{"compound": "Ni2InSb", "space_group": "Fm-3m", "method": "DFT-PBEsol", "bulk modulus [GPa]": 124}
{"compound": "Au3Ga3Bi2", "space_group": "Pmm2", "method": "revTPSS", "density of states within about 0.2 eV of the Fermi level [states/eV per atom]": 0.438}
{"compound": "MgScTe2I", "space_group": "P2/m", "method": "DFT-PBE", "formation energy [eV/atom]": -0.9}
{"compound": "Cd4N", "space_group": "Pm-3m", "method": "r2SCAN+rVV10", "density of states at the Fermi level [states/eV per atom]": 0.429}
{"compound": "HfVS4", "space_group": "P-6m2", "system": "magnetic ordering: ferromagnetic", "method": "DFT-r2SCAN", "density of states within about 0.4 eV of the Fermi level [states/eV per atom]": 0.197, "spin polarisation near the Fermi level [%]": 19.30, "largest spin moment on one atom [μB]": 1.080}
{"compound": "ordered Ga0.75Al0.25As", "space_group": "Pmm2", "system": "+2% biaxial strain in (100), no Poisson relaxation", "method": "PET-OMAD-S (machine-learned potential)", "energy relative to the unstrained cell [meV/atom]": 8.575, "mean in-plane stress, positive in tension [GPa]": 2.867}
{"compound": "PdCo2NiSi8", "space_group": "C2/m", "method": "GFN1-xTB (tight binding)", "remark": "without LO-TO splitting", "highest zone-center phonon frequency [cm-1]": 371}
{"compound": "KCoO4", "space_group": "I41/a", "method": "AM05", "formation energy [eV/atom]": -0.7}